Simulation summary

HCOOH adsorbed on fluorinated monoclinic HfO2(001) with 7.6 bridging F per nm², coverage 0.95 per nm², intact; r2SCAN+rVV10 (remark: one of several forms of this termination; the surface is metastable, as it has a lower form); E_def(surface): 0.36 eV; E(adsorbate in adsorbed geometry) − E(relaxed free adsorbate): 0.38 eV; interaction energy between the distorted adsorbate and distorted surface: -2.32 eV; nonlocal vdW term of the adsorption energy: -0.22 eV; ΔZPVE upon adsorption: 0.02 eV; top harmonic vibrational wavenumber of the adsorbate: 3080 cm⁻¹
MeSH adsorbed on dried amorphous SiO2, with strained, exposed Si and 1.4 free OH per nm², coverage 0.69 per nm², intact; r2SCAN+rVV10 (remark: one small patch, and a learned potential made the glass; the surface is metastable, as it has a lower form); E_def(surface): 0.75 eV; E(adsorbate in adsorbed geometry) − E(relaxed free adsorbate): 0.01 eV; interaction energy between the distorted adsorbate and distorted surface: -1.74 eV; nonlocal vdW term of the adsorption energy: -0.20 eV; ΔZPVE upon adsorption: 0.08 eV; top harmonic vibrational wavenumber of the adsorbate: 3171 cm⁻¹
Al(iPr)3 adsorbed on hydroxylated α-Al2O3(0001), with 15.3 bridging OH per nm², coverage 0.73 per nm², intact; r2SCAN+rVV10; E_def(surface): 0.50 eV; E(adsorbate in adsorbed geometry) − E(relaxed free adsorbate): 0.88 eV; interaction energy between the distorted adsorbate and distorted surface: -3.05 eV; nonlocal vdW term of the adsorption energy: -0.72 eV
NbCl5 on Si(100)-(2×1) with each dimer atom capped by a single Cl, coverage 0.85 per nm², intact; r2SCAN+rVV10; E_def(surface): 0.03 eV; E(adsorbate in adsorbed geometry) − E(relaxed free adsorbate): 0.10 eV; interaction energy between the distorted adsorbate and distorted surface: -0.53 eV; nonlocal vdW term of the adsorption energy: -0.35 eV; ΔZPVE upon adsorption: 0.01 eV; top harmonic vibrational wavenumber of the adsorbate: 447 cm⁻¹